Computed values

Formula & Space group & System & Functional & Volume [Å³/atom] \\
\hline
orthorhombic Pd-Ni-Ag-Sn compound PdNi2AgSn2 & Cmmm & +1.6% biaxial strain parallel to (100) & PBEsol & 17.7 \\
rhombohedral In3Al2AsSb4 & R3m & -1.5% biaxial strain parallel to (0001) & BEEF-vdW & 32.4 \\
WSTe & R3m & - & rVV10 & 22.4 \\
MgCd3Te4 & I-42m & - & LDA & 32.5 \\
SrLu2S2H4 & I4/mmm & +0.5% uniaxial strain along [100] & r2SCAN & 14.6 \\
orthorhombic V-W compound V2W & Fmmm & - & WC & 13.9 \\
tetragonal AsOBr & P4/nmm & - & r2SCAN+D3(BJ) & 17.5 \\
rhombohedral AlGaN2 (aluminum gallium nitride) & R-3m & - & PBEsol & 8.9 \\
CaLaAgCu & F-43m & - & LDA & 22.7 \\
orthorhombic Co-Pt-Mn compound CoPtMn & Imm2 & - & PET-OMat-S (machine-learned potential) & 12.0 \\
tetragonal Rh-In compound RhIn2 & I4/mcm & - & vdW-DF-cx & 19.6 \\
SnGe & R-3m & at 2 GPa & PBEsol & 27.7 \\
monoclinic Au-Ag-Sn compound AuAg4Sn & C2/m & - & PBEsol & 17.7 \\
Ge3Sn2S5Se5 & P3m1 & - & r2SCAN+rVV10 & 22.7 \\
trigonal Mn6N (manganese nitride) & P-31m & +1.6% biaxial strain parallel to (0001) & SevenNet-l3i5 (machine-learned potential) & 10.8 \\
tetragonal RuWO4 (ruthenium tungsten oxide) & I41md & - & LDA & 10.6 \\